Calculations on MgPtPd₂ (#123) (+2% (001) biaxial strain) with DFT-HSE06 yield a wavenumber of the lowest-lying optical phonon at the Brillouin zone centre (negative if imaginary) of 109.6 cm-1. Calculations on CdMgZnSSe₂ (#9) (under uniaxial strain of -0.75% in the [010] direction) with DFT-r2SCAN (remark: without LO-TO splitting) yield a highest Γ-point phonon frequency of 343 cm-1. Calculations on Ca₂Mg₃Zn (#166) with DFT-r2SCAN yield an atomic volume of 25.9 Å3/atom. With DFT-PBEsol, we obtain for Ca2Pt5AuAl4 (Cmmm) (+1.5% uniaxial strain along [001], other dimensions held) a σ_uniaxial (tensile > 0) of 3.977 GPa. With DFT-PBEsol, we obtain for Y2CuAl (Fm-3m) a bulk elastic modulus of 70 GPa. With M06-HF, we obtain for Sr₃SSe₂ (#164) a computed bandgap energy of 7.72 eV. Calculations on CaPdNiP₂ (#119) with DFT (LDA) yield a density of states within about 0.2 eV of the Fermi energy of 0.401 states/eV per atom. With N12, we obtain for InAlSb₂ (#156) (-1.5% (0001) biaxial strain) an energy relative to the unstrained structure of 4.895 meV/atom and a mean biaxial stress (tension positive) of -1.671 GPa. With DFT-HSE06, we obtain for Mo₂Ru₃Al (#65) a density of states within about 0.2 eV of the Fermi energy of 0.550 states/eV per atom. With DFT-PBEsol, we obtain for Na₃LiSr₂O₄ (#8) a GH of 40.04 GPa, a modulus of elasticity (Hill average) of 99.14 GPa, a largest normal-mode wavenumber at the simulation cell's Brillouin-zone center of 465.4 cm-1, a mixing energy relative to Na₂SrO₂ and Li₂SrO₂ in the P-3m1 structure of 20.01 meV/atom, a Poisson's ratio (Hill) of 0.238 and an aggregate compressional wave velocity VP of 5.674 km/s. With DFT-r2SCAN, we obtain for NaZn₂AlSe₃S (#8) a static relative permittivity of 8.3. With DFT-HSE06, we obtain for MgAgIn (#216) (remark: doubtful: it includes the strain energy of another functional's geometry) a formation enthalpy of -0.09 eV atom⁻¹. Calculations on Y₂IrAgC (#123) with MS0 yield a density of states within about 0.2 eV of the Fermi energy of 0.287 states/eV per atom. With HSE12, we obtain for Mg3TaN3 (Cmcm) (+1% biaxial strain in the (100) plane) a computed bandgap energy of 0.23 eV. With DFT-PBEsol, we obtain for LaGa₆Si (#123) an atomic volume of 19.3 Å3/atom. With MACE-MPA-0 (machine-learned potential), we obtain for Ag3Al2GaO6 (C2/m) an isotropic aggregate VS of 3.177 km/s and a θD from the mean sound velocity of 464.3 K.